Computed values

r2SCAN+U shifted to the HSE06 gap gives Mn₇Si₃O₁₄ (P2₁, no. 4) a computed offset of the absorption onset above the band gap of 0.08 eV, a direct absorption onset at α = 10 μm⁻¹ of 2.96 eV, a linear absorption coefficient (direct transitions, 589 nm) of 0.00 per μm and an ideal solar cell efficiency η (thickness L = 0.5 μm, direct absorption) of 15.6 %.
r2SCAN+rVV10 shifted to the HSE06 gap predicts that CsNi₂Se₃ (P3̄m1, no. 164) has a computed offset of the absorption onset above the band gap of 0.22 eV, a direct absorption onset at α = 10 μm⁻¹ of 1.28 eV, a linear absorption coefficient (direct transitions, 589 nm) of 35 per μm and an ideal solar cell efficiency η (thickness L = 0.5 μm, direct absorption) of 25.2 %.
r2SCAN+U shifted to the HSE06 gap gives Fe21O23 (P1) a computed offset of the absorption onset above the band gap of 0.04 eV, a direct absorption onset at α = 10 μm⁻¹ of 3.45 eV, a linear absorption coefficient (direct transitions, 589 nm) of 4.1 per μm and an ideal solar cell efficiency η (thickness L = 0.5 μm, direct absorption) of 26.4 %.
r2SCAN shifted to the HSE06 gap gives Ba₃YAl₂O₈ (P2/c, no. 13) a computed offset of the absorption onset above the band gap of 0.16 eV, a direct absorption onset at α = 10 μm⁻¹ of 2.58 eV, a linear absorption coefficient (direct transitions, 589 nm) of 0.00 per μm and an ideal solar cell efficiency η (thickness L = 0.5 μm, direct absorption) of 12.1 %.
r2SCAN+rVV10 shifted to the HSE06 gap predicts that In2SiSeS2 (C2/m) has a computed offset of the absorption onset above the band gap of 0.21 eV, a direct absorption onset at α = 10 μm⁻¹ of 2.02 eV, a linear absorption coefficient (direct transitions, 589 nm) of 11 per μm and an ideal solar cell efficiency η (thickness L = 0.5 μm, direct absorption) of 27.2 %.
r2SCAN shifted to the HSE06 gap gives Li2PaUN4 (I-4m2) a computed offset of the absorption onset above the band gap of 0.35 eV, a direct absorption onset at α = 10 μm⁻¹ of 2.56 eV, a linear absorption coefficient (direct transitions, 589 nm) of 0.00 per μm and an ideal solar cell efficiency η (thickness L = 0.5 μm, direct absorption) of 9.7 %.
r2SCAN+rVV10 shifted to the HSE06 gap predicts that NaAgCl₄ (P2₁/c, no. 14) has a computed offset of the absorption onset above the band gap of 0.19 eV, a direct absorption onset at α = 10 μm⁻¹ of 2.32 eV, a linear absorption coefficient (direct transitions, 589 nm) of 2.3 per μm and an ideal solar cell efficiency η (thickness L = 0.5 μm, direct absorption) of 20.3 %.
r2SCAN+rVV10 shifted to the HSE06 gap gives Ba2GeTe4 (Ama2) a computed offset of the absorption onset above the band gap of 0.79 eV, a direct absorption onset at α = 10 μm⁻¹ of 2.39 eV, a linear absorption coefficient (direct transitions, 589 nm) of 0.97 per μm and an ideal solar cell efficiency η (thickness L = 0.5 μm, direct absorption) of 12.8 %.
r2SCAN+rVV10 shifted to the HSE06 gap predicts that Fr₂Pt₃Te₄ (Fmmm, no. 69) has a computed offset of the absorption onset above the band gap of 0.27 eV, a direct absorption onset at α = 10 μm⁻¹ of 2.37 eV, a linear absorption coefficient (direct transitions, 589 nm) of 2.6 per μm and an ideal solar cell efficiency η (thickness L = 0.5 μm, direct absorption) of 19.1 %.
r2SCAN+rVV10 shifted to the HSE06 gap predicts that C₁₀H₁₅As₅Cu₂FeI₂ (P1̄, no. 2) has a computed offset of the absorption onset above the band gap of 0.13 eV, a direct absorption onset at α = 10 μm⁻¹ of 2.92 eV, a linear absorption coefficient (direct transitions, 589 nm) of 0.00 per μm and an ideal solar cell efficiency η (thickness L = 0.5 μm, direct absorption) of 8.9 %.
r2SCAN+rVV10 shifted to the HSE06 gap predicts that Cs₂SnI₂Br₄ (I4/mmm, no. 139) has a computed offset of the absorption onset above the band gap of 0.49 eV, a direct absorption onset at α = 10 μm⁻¹ of 2.98 eV, a linear absorption coefficient (direct transitions, 589 nm) of 1.8 per μm and an ideal solar cell efficiency η (thickness L = 0.5 μm, direct absorption) of 15.9 %.
r2SCAN+rVV10 shifted to the HSE06 gap predicts that SrSe₂ (C2/c, no. 15) has a computed offset of the absorption onset above the band gap of 0.37 eV, a direct absorption onset at α = 10 μm⁻¹ of 2.02 eV and an ideal solar cell efficiency η (thickness L = 0.5 μm, direct absorption) of 22.9 %.
r2SCAN shifted to the HSE06 gap gives Cu₂MgSiSe₂S₂ (Fmm2, no. 42) a computed offset of the absorption onset above the band gap of 0.10 eV, a direct absorption onset at α = 10 μm⁻¹ of 3.42 eV, a linear absorption coefficient (direct transitions, 589 nm) of 0.00 per μm and an ideal solar cell efficiency η (thickness L = 0.5 μm, direct absorption) of 11.4 %.
r2SCAN shifted to the HSE06 gap gives Ba₄TiRu₃O₁₂ (R3̄m, no. 166) a computed offset of the absorption onset above the band gap of 0.15 eV, a direct absorption onset at α = 10 μm⁻¹ of 1.58 eV, a linear absorption coefficient (direct transitions, 589 nm) of 7.8 per μm and an ideal solar cell efficiency η (thickness L = 0.5 μm, direct absorption) of 28.2 %.
r2SCAN+rVV10 shifted to the HSE06 gap gives MgSb₂Te₄ (C2/m, no. 12) a computed offset of the absorption onset above the band gap of 0.20 eV, a direct absorption onset at α = 10 μm⁻¹ of 1.44 eV, a linear absorption coefficient (direct transitions, 589 nm) of 45 per μm and an ideal solar cell efficiency η (thickness L = 0.5 μm, direct absorption) of 25.4 %.
r2SCAN shifted to the HSE06 gap predicts that CuAuIn2S4 (Fmm2) has a computed offset of the absorption onset above the band gap of 0.12 eV, a direct absorption onset at α = 10 μm⁻¹ of 2.67 eV, a linear absorption coefficient (direct transitions, 589 nm) of 4.3 per μm and an ideal solar cell efficiency η (thickness L = 0.5 μm, direct absorption) of 24.7 %.
r2SCAN+rVV10 shifted to the HSE06 gap predicts that Cs₂Se₅ (C2/m, no. 12) has a computed offset of the absorption onset above the band gap of 0.06 eV, a direct absorption onset at α = 10 μm⁻¹ of 2.02 eV, a linear absorption coefficient (direct transitions, 589 nm) of 14 per μm and an ideal solar cell efficiency η (thickness L = 0.5 μm, direct absorption) of 27.4 %.
r2SCAN shifted to the HSE06 gap gives Fr₃(SO₄)₂ (C2/m, no. 12) a computed offset of the absorption onset above the band gap of 0.00 eV, a direct absorption onset at α = 10 μm⁻¹ of 0.58 eV, a linear absorption coefficient (direct transitions, 589 nm) of 0.00 per μm and an ideal solar cell efficiency η (thickness L = 0.5 μm, direct absorption) of 7.0 %.
r2SCAN+U shifted to the HSE06 gap gives NaCu₂UCl₈ (P1̄, no. 2) a computed offset of the absorption onset above the band gap of 0.00 eV, a direct absorption onset at α = 10 μm⁻¹ of 1.06 eV, a linear absorption coefficient (direct transitions, 589 nm) of 0.22 per μm and an ideal solar cell efficiency η (thickness L = 0.5 μm, direct absorption) of 20.8 %.
r2SCAN shifted to the HSE06 gap gives BaRuO₄ (P2₁/c, no. 14) a computed offset of the absorption onset above the band gap of 0.03 eV, a direct absorption onset at α = 10 μm⁻¹ of 2.79 eV, a linear absorption coefficient (direct transitions, 589 nm) of 0.00 per μm and an ideal solar cell efficiency η (thickness L = 0.5 μm, direct absorption) of 11.5 %.
r2SCAN shifted to the HSE06 gap predicts that AgBiSCl₂ (Cmcm, no. 63) has a computed offset of the absorption onset above the band gap of 0.70 eV, a direct absorption onset at α = 10 μm⁻¹ of 3.29 eV, a linear absorption coefficient (direct transitions, 589 nm) of 0.082 per μm and an ideal solar cell efficiency η (thickness L = 0.5 μm, direct absorption) of 9.3 %.
r2SCAN+rVV10 shifted to the HSE06 gap predicts that BaCaMgSbAs (Cmc21) has a computed offset of the absorption onset above the band gap of 0.72 eV, a direct absorption onset at α = 10 μm⁻¹ of 2.30 eV, a linear absorption coefficient (direct transitions, 589 nm) of 3.9 per μm and an ideal solar cell efficiency η (thickness L = 0.5 μm, direct absorption) of 17.1 %.
r2SCAN shifted to the HSE06 gap predicts that Li₈CeS₆ (R3̄, no. 148) has a computed offset of the absorption onset above the band gap of 0.28 eV, a direct absorption onset at α = 10 μm⁻¹ of 2.97 eV, a linear absorption coefficient (direct transitions, 589 nm) of 0.00 per μm and an ideal solar cell efficiency η (thickness L = 0.5 μm, direct absorption) of 6.5 %.
r2SCAN shifted to the HSE06 gap predicts that PbAuO₂ (P1̄, no. 2) has a computed offset of the absorption onset above the band gap of 0.87 eV, a direct absorption onset at α = 10 μm⁻¹ of 2.66 eV, a linear absorption coefficient (direct transitions, 589 nm) of 0.93 per μm and an ideal solar cell efficiency η (thickness L = 0.5 μm, direct absorption) of 11.3 %.
r2SCAN shifted to the HSE06 gap+SOC gives Rb2Hg3Te2 (C2/m) a computed offset of the absorption onset above the band gap of 0.16 eV, a direct absorption onset at α = 10 μm⁻¹ of 1.44 eV, a linear absorption coefficient (direct transitions, 589 nm) of 27 per μm and an ideal solar cell efficiency η (thickness L = 0.5 μm, direct absorption) of 12.7 %.
r2SCAN+rVV10 shifted to the HSE06 gap gives YPaSe4 (C2/m) a computed offset of the absorption onset above the band gap of 0.36 eV, a direct absorption onset at α = 10 μm⁻¹ of 2.80 eV, a linear absorption coefficient (direct transitions, 589 nm) of 0.00 per μm and an ideal solar cell efficiency η (thickness L = 0.5 μm, direct absorption) of 14.2 %.
r2SCAN+rVV10 shifted to the HSE06 gap predicts that TlAlS₂ (C2/c, no. 15) has a computed offset of the absorption onset above the band gap of 0.63 eV, a direct absorption onset at α = 10 μm⁻¹ of 3.72 eV, a linear absorption coefficient (direct transitions, 589 nm) of 0.00 per μm and an ideal solar cell efficiency η (thickness L = 0.5 μm, direct absorption) of 2.8 %.
r2SCAN+rVV10 shifted to the HSE06 gap predicts that BaCaZnP2 (Cmc21) has a computed offset of the absorption onset above the band gap of 0.50 eV, a direct absorption onset at α = 10 μm⁻¹ of 2.44 eV, a linear absorption coefficient (direct transitions, 589 nm) of 3.6 per μm and an ideal solar cell efficiency η (thickness L = 0.5 μm, direct absorption) of 21.7 %.
r2SCAN+U shifted to the HSE06 gap predicts that U₂AmO₆ (P2, no. 3) has a computed offset of the absorption onset above the band gap of 0.10 eV, a direct absorption onset at α = 10 μm⁻¹ of 1.37 eV, a linear absorption coefficient (direct transitions, 589 nm) of 17 per μm and an ideal solar cell efficiency η (thickness L = 0.5 μm, direct absorption) of 29.6 %.
r2SCAN+rVV10 shifted to the HSE06 gap gives CaSnSiS4 (P21/m) a computed offset of the absorption onset above the band gap of 0.61 eV, a direct absorption onset at α = 10 μm⁻¹ of 3.52 eV, a linear absorption coefficient (direct transitions, 589 nm) of 0.00 per μm and an ideal solar cell efficiency η (thickness L = 0.5 μm, direct absorption) of 3.0 %.
r2SCAN+rVV10 shifted to the HSE06 gap gives Ba₂CaBi₂ (Cmc2₁, no. 36) a computed offset of the absorption onset above the band gap of 0.13 eV, a direct absorption onset at α = 10 μm⁻¹ of 2.16 eV, a linear absorption coefficient (direct transitions, 589 nm) of 7.9 per μm and an ideal solar cell efficiency η (thickness L = 0.5 μm, direct absorption) of 28.1 %.
r2SCAN+rVV10 shifted to the HSE06 gap predicts that RhPoBr (C2/m) has a computed offset of the absorption onset above the band gap of 0.24 eV, a direct absorption onset at α = 10 μm⁻¹ of 1.87 eV, a linear absorption coefficient (direct transitions, 589 nm) of 27 per μm and an ideal solar cell efficiency η (thickness L = 0.5 μm, direct absorption) of 25.9 %.